{"compound": "B2 TiRe", "method": "r²SCAN + spin-orbit coupling", "remark": "not checked against measurements", "electron-phonon coupling constant λ": 0.333, "transport electron-phonon coupling constant λ_tr": 0.336, "logarithmic average phonon energy ω_log [meV]": 19.8}
{"compound": "ThCr2Si2-type ScCo2Si2", "method": "r²SCAN", "remark": "not checked against measurements", "electron-phonon coupling constant λ": 0.203, "transport electron-phonon coupling constant λ_tr (along a)": 0.222, "transport electron-phonon coupling constant λ_tr (along c)": 0.225, "logarithmic average phonon energy ω_log [meV]": 26.7}
{"compound": "PdCd", "space_group": "P4/mmm", "method": "r²SCAN", "remark": "not checked against measurements", "electron-phonon coupling constant λ": 0.141, "transport electron-phonon coupling constant λ_tr (along a)": 0.152, "transport electron-phonon coupling constant λ_tr (along c)": 0.145, "logarithmic average phonon energy ω_log [meV]": 11.4}
{"compound": "Cu2Cd Laves phase", "space_group": "P63/mmc", "method": "GGA-PBEsol", "remark": "not checked against measurements", "electron-phonon coupling constant λ": 0.274, "transport electron-phonon coupling constant λ_tr (along a)": 0.273, "transport electron-phonon coupling constant λ_tr (along c)": 0.281, "logarithmic average phonon energy ω_log [meV]": 12.0}
{"compound": "LiRuIn2", "space_group": "Fm-3m", "method": "r²SCAN + spin-orbit coupling", "remark": "not checked against measurements", "electron-phonon coupling constant λ": 0.351, "transport electron-phonon coupling constant λ_tr": 0.367, "logarithmic average phonon energy ω_log [meV]": 11.8}
{"compound": "NiZnSb", "space_group": "F-43m", "method": "r²SCAN + spin-orbit coupling", "remark": "not checked against measurements", "electron-phonon coupling constant λ": 0.323, "transport electron-phonon coupling constant λ_tr": 0.316, "logarithmic average phonon energy ω_log [meV]": 14.3}
{"compound": "hexagonal rhenium diboride", "method": "GGA-PBEsol", "remark": "not checked against measurements", "electron-phonon coupling constant λ": 0.218, "transport electron-phonon coupling constant λ_tr (along a)": 0.266, "transport electron-phonon coupling constant λ_tr (along c)": 0.243, "logarithmic average phonon energy ω_log [meV]": 35.0}
{"compound": "dihafnium silicide (Hf2Si)", "space_group": "I4/mcm", "method": "RPBE", "remark": "not checked against measurements", "electron-phonon coupling constant λ": 0.279, "transport electron-phonon coupling constant λ_tr (along a)": 0.261, "transport electron-phonon coupling constant λ_tr (along c)": 0.321, "logarithmic average phonon energy ω_log [meV]": 15.2}
{"compound": "FeB-type hafnium monosilicide", "method": "r²SCAN", "remark": "not checked against measurements", "electron-phonon coupling constant λ": 0.145, "transport electron-phonon coupling constant λ_tr (along a)": 0.145, "transport electron-phonon coupling constant λ_tr (along b)": 0.147, "transport electron-phonon coupling constant λ_tr (along c)": 0.141, "logarithmic average phonon energy ω_log [meV]": 20.7}
{"compound": "Cu3Al", "space_group": "Pmmn", "system": "with the a axis shorter than b", "method": "GGA-PBEsol", "remark": "not checked against measurements", "electron-phonon coupling constant λ": 0.268, "transport electron-phonon coupling constant λ_tr (along a)": 0.251, "transport electron-phonon coupling constant λ_tr (along b)": 0.268, "transport electron-phonon coupling constant λ_tr (along c)": 0.282, "logarithmic average phonon energy ω_log [meV]": 18.0}
{"compound": "rock-salt TiC", "space_group": "Fm-3m", "method": "RPBE", "remark": "not checked against measurements", "electron-phonon coupling constant λ": 0.210, "transport electron-phonon coupling constant λ_tr": 0.227, "logarithmic average phonon energy ω_log [meV]": 46.9}
{"compound": "osmium (Os)", "space_group": "P63/mmc", "observed": "electron–phonon coupling constant 0.39 (empirical, from tunnelling, Tc and specific heat)", "method": "r²SCAN", "remark": "not checked against measurements", "electron-phonon coupling constant λ": 0.439, "transport electron-phonon coupling constant λ_tr (along a)": 0.512, "transport electron-phonon coupling constant λ_tr (along c)": 0.474, "logarithmic average phonon energy ω_log [meV]": 19.8}
{"compound": "CaNi2Ge2", "space_group": "I4/mmm", "method": "RPBE", "remark": "not checked against measurements", "electron-phonon coupling constant λ": 0.443, "transport electron-phonon coupling constant λ_tr (along a)": 0.519, "transport electron-phonon coupling constant λ_tr (along c)": 0.423, "logarithmic average phonon energy ω_log [meV]": 11.7}
{"compound": "CrB-type ZrAl", "method": "r²SCAN", "remark": "not checked against measurements", "electron-phonon coupling constant λ": 0.447, "transport electron-phonon coupling constant λ_tr (along a)": 0.627, "transport electron-phonon coupling constant λ_tr (along b)": 0.464, "transport electron-phonon coupling constant λ_tr (along c)": 0.453, "logarithmic average phonon energy ω_log [meV]": 16.4}
{"compound": "D019 Al3Y", "space_group": "P63/mmc", "method": "r²SCAN + spin-orbit coupling", "remark": "not checked against measurements", "electron-phonon coupling constant λ": 0.271, "transport electron-phonon coupling constant λ_tr (along a)": 0.268, "transport electron-phonon coupling constant λ_tr (along c)": 0.285, "logarithmic average phonon energy ω_log [meV]": 23.0}
{"compound": "SrAg2Ge2", "space_group": "I4/mmm", "method": "RPBE", "remark": "not checked against measurements", "electron-phonon coupling constant λ": 0.368, "transport electron-phonon coupling constant λ_tr (along a)": 0.358, "transport electron-phonon coupling constant λ_tr (along c)": 0.327, "logarithmic average phonon energy ω_log [meV]": 11.0}